{"formula": "noncrystalline SiO2 surface with 4.1 OH per 100 Å²", "case": "etch step (*O)3SiF + HF(g) + iPrOH(g) → (*O)2SiF2 + *OH + CH3(CH(CH3)(OH))(g) (HF breaking the Si-O back bond, with iPrOH as the proton's relay), attack on the 1.61 Å bond of the Si with pre-reaction bonds to F (1.58 Å) and O (1.60, 1.61, 1.63 Å), in a cell of 1.45 nm²", "xc": "transition-state theory on rev-vdW-DF2//r2SCAN+rVV10", "remark": "r2SCAN+rVV10 missed its lab check on barriers; a higher saddle may lie on the way; one patch of a glass that a learned potential made; one site of one small amorphous model; the reference surface relaxed to a lower form; the surface is metastable, as it has a lower form", "log10 k (k in s⁻¹, reaction from the adsorbed state, 25 °C)": -5.7, "log10 k (k in s⁻¹, reaction from the adsorbed state, 250 °C)": 2.0, "log10 k (k in s⁻¹, reaction from the adsorbed state, 600 °C)": 6.0}
{"formula": "hydroxylated Al2O3(0001) of the α phase, with 15.3 bridging OH groups per nm²", "case": "reaction O-ZnEt* + H2O → O-Zn(OH)* + C2H6 (co-reactant's ligand exchange; following O-H* + ZnEt2 → O-ZnEt* + C2H6; the grafted Zn is bonded to one O and two OH of the surface), in-plane supercell area of 1.37 nm²", "xc": "transition-state theory on HSE06-D3(BJ)//r2SCAN+rVV10", "remark": "r2SCAN+rVV10 missed its lab check on barriers; the reference surface relaxed to a lower form", "base-10 logarithm of the forward reaction rate constant (s⁻¹) from the adsorbed complex at 300 °C": 1.4, "base-10 logarithm of the forward reaction rate constant (s⁻¹) from the adsorbed complex at 400 °C": 3.1}
{"formula": "bare Si(100), with buckled dimers (p(2×2))", "case": "reaction SiH(NMe2)3 → SiH(NMe2)2* + NMe2* (dissociative adsorption), 1.18 nm² cell", "xc": "transition-state theory on r2SCAN+rVV10", "remark": "this method missed its lab check on barriers", "base-10 logarithm of the forward reaction rate constant (s⁻¹) from the adsorbed complex at 100 °C": 6.3, "base-10 logarithm of the forward reaction rate constant (s⁻¹) from the adsorbed complex at 200 °C": 7.7, "base-10 logarithm of the forward reaction rate constant (s⁻¹) from the adsorbed complex at 300 °C": 8.7, "base-10 logarithm of the forward reaction rate constant (s⁻¹) from the adsorbed complex at 400 °C": 9.3}
{"formula": "NH2/NH-terminated β-Si3N4(0001) (6.0 and 6.0 nm⁻², respectively)", "case": "reaction B-N-H* + BCl3 → B-N-BCl2* + HCl (next cycle's ligand exchange; following N-H* + BCl3 → N-BCl2* + HCl and then N-BCl2* + NH3 → N-BCl(NH2)* + HCl and then N-BCl(NH2)* + NH3 → N-B(NH2)2* + HCl; the grafted B is bonded to one NH of the surface), in-plane supercell area of 1.50 nm²", "xc": "transition-state theory on rev-vdW-DF2//r2SCAN+rVV10", "remark": "r2SCAN+rVV10 missed its lab check on barriers; the products lie above the transition state", "base-10 logarithm of the forward reaction rate constant (s⁻¹) from the adsorbed complex at 100 °C": 9.9, "base-10 logarithm of the forward reaction rate constant (s⁻¹) from the adsorbed complex at 200 °C": 10.6, "base-10 logarithm of the forward reaction rate constant (s⁻¹) from the adsorbed complex at 300 °C": 11.0, "base-10 logarithm of the forward reaction rate constant (s⁻¹) from the adsorbed complex at 400 °C": 11.2}